| Formula | Method | Remark | Result |
|---|---|---|---|
| surface step Mo(OH)* + H* → Mo* + H2O* on the Mo(110) surface | harmonic transition-state theory on rev-vdW-DF2 | this method missed its lab check on barriers; the saddle is only one stage's, and another may be higher; DFT didn't follow the whole path | log10 of the forward rate constant in s⁻¹ (200 °C, per site at unit coverages) -1.1; log10 of the forward rate constant in s⁻¹ (300 °C, per site at unit coverages) 1.5; log10 of the forward rate constant in s⁻¹ (400 °C, per site at unit coverages) 3.3; log10 of the backward rate constant in s⁻¹ (300 °C, per site at unit coverages) 10.5 |
| reaction of adsorbed HCl with adsorbed O to give adsorbed OH and adsorbed Cl on the (111) surface of Al3Sc terminated by both Al and Sc | harmonic transition-state theory on r2SCAN+rVV10//rev-vdW-DF2 | the same calculation in rev-vdW-DF2 missed its lab check on barriers | log10 of the forward rate constant in s⁻¹ (200 °C, per site at unit coverages) 10.0; log10 of the forward rate constant in s⁻¹ (300 °C, per site at unit coverages) 10.2; log10 of the forward rate constant in s⁻¹ (400 °C, per site at unit coverages) 10.3; log10 of the backward rate constant in s⁻¹ (300 °C, per site at unit coverages) 5.7 |
| elementary step RuH2(PF3)4* → RuH2(PF3)3* + PF3* on the Ru/Si-terminated (110) surface of RuSi in the CsCl structure type | harmonic transition-state theory on r2SCAN+rVV10//rev-vdW-DF2 | the same calculation in rev-vdW-DF2 missed its lab check on barriers | log10 of the forward rate constant in s⁻¹ (200 °C) 10.7; log10 of the forward rate constant in s⁻¹ (300 °C) 11.1; log10 of the forward rate constant in s⁻¹ (400 °C) 11.4; log10 of the backward rate constant in s⁻¹ (300 °C, per site at unit coverages) -8.5; log10 of the reaction probability per collision from the gas (300 °C) 0.0 |
| cyclo[C(C(CH2)(CH3))CHCHC(CH3)(O)CHCH]* → cyclo[C(C(CH)(CH3))CHCHC(CH3)(O)CHCH]* + H* on Ru(10-11) | harmonic transition-state theory on rev-vdW-DF2 | this method missed its lab check on barriers | log10 of the forward rate constant in s⁻¹ (200 °C) 7.5; log10 of the forward rate constant in s⁻¹ (300 °C) 8.5; log10 of the forward rate constant in s⁻¹ (400 °C) 9.1; log10 of the backward rate constant in s⁻¹ (300 °C, per site at unit coverages) 6.0 |
| the reaction Ta(CH3O)(NH)* → Ta(CH3O)N* + H* on N-terminated ε-TaN(10-11) | harmonic transition-state theory on optB88-vdW//rev-vdW-DF2 | the same calculation in rev-vdW-DF2 missed its lab check on barriers | log10 of the forward rate constant in s⁻¹ (200 °C) 5.6; log10 of the forward rate constant in s⁻¹ (300 °C) 6.9; log10 of the forward rate constant in s⁻¹ (400 °C) 7.8; log10 of the backward rate constant in s⁻¹ (300 °C, per site at unit coverages) 0.0 |
| CCHCHCHCHC* → CCHCHCHCC* + H* on Ir(111) | harmonic transition-state theory on r2SCAN+rVV10//rev-vdW-DF2 | the same calculation in rev-vdW-DF2 missed its lab check on barriers | log10 of the forward rate constant in s⁻¹ (200 °C) -3.0; log10 of the forward rate constant in s⁻¹ (300 °C) 0.0; log10 of the forward rate constant in s⁻¹ (400 °C) 2.2; log10 of the backward rate constant in s⁻¹ (300 °C, per site at unit coverages) 2.8 |
| decomposition SiClF2* → SiF2* + Cl* over Si-terminated IrSi(011), indexed with b < a < c | harmonic transition-state theory on rev-vdW-DF2 | this method missed its lab check on barriers | log10 of the forward rate constant in s⁻¹ (200 °C) 12.3; log10 of the forward rate constant in s⁻¹ (300 °C) 12.4; log10 of the forward rate constant in s⁻¹ (400 °C) 12.4; log10 of the backward rate constant in s⁻¹ (300 °C, per site at unit coverages) 7.5 |
| surface reaction CH2CHC* → CHCHC* + H* on the Al-terminated γ-TiAl(110) surface | harmonic transition-state theory on RPBE//rev-vdW-DF2 | - | log10 of the forward rate constant in s⁻¹ (200 °C) 3.4; log10 of the forward rate constant in s⁻¹ (300 °C) 5.0; log10 of the forward rate constant in s⁻¹ (400 °C) 6.1; log10 of the backward rate constant in s⁻¹ (300 °C, per site at unit coverages) 4.1 |
| cyclopentadienyl formation via cyclo[CH(SiCl)CHCHCHCH]* → C5H5* + SiCl* on MnP-type RhSi(011) with Si termination (lattice constants b < a < c) | harmonic transition-state theory on rev-vdW-DF2 | this method missed its lab check on barriers | log10 of the forward rate constant in s⁻¹ (200 °C) 6.1; log10 of the forward rate constant in s⁻¹ (300 °C) 7.3; log10 of the forward rate constant in s⁻¹ (400 °C) 8.2; log10 of the backward rate constant in s⁻¹ (300 °C, per site at unit coverages) 9.8 |
| the reaction CH3CH2CH2* → CH3CHCH2* + H* on Al/Ir-terminated IrAl(110) | harmonic transition-state theory on r2SCAN+rVV10//rev-vdW-DF2 | the same calculation in rev-vdW-DF2 missed its lab check on barriers | log10 of the forward rate constant in s⁻¹ (200 °C) 8.1; log10 of the forward rate constant in s⁻¹ (300 °C) 8.9; log10 of the forward rate constant in s⁻¹ (400 °C) 9.5; log10 of the backward rate constant in s⁻¹ (300 °C, per site at unit coverages) 1.3 |
| CH3CH(ad) → CH2CH(ad) + H(ad) on β-Mo2N(001) (Mo/N-terminated) | harmonic transition-state theory on optB88-vdW//rev-vdW-DF2 | the same calculation in rev-vdW-DF2 missed its lab check on barriers | log10 of the forward rate constant in s⁻¹ (200 °C) 9.1; log10 of the forward rate constant in s⁻¹ (300 °C) 9.8; log10 of the forward rate constant in s⁻¹ (400 °C) 10.2; log10 of the backward rate constant in s⁻¹ (300 °C, per site at unit coverages) 6.5 |
| the reaction CH2C* → CH2* + C* on Si-terminated Mo3Si(110) | harmonic transition-state theory on RPBE//rev-vdW-DF2 | - | log10 of the forward rate constant in s⁻¹ (200 °C) -6.0; log10 of the forward rate constant in s⁻¹ (300 °C) -2.7; log10 of the forward rate constant in s⁻¹ (400 °C) -0.3; log10 of the backward rate constant in s⁻¹ (300 °C, per site at unit coverages) 7.1 |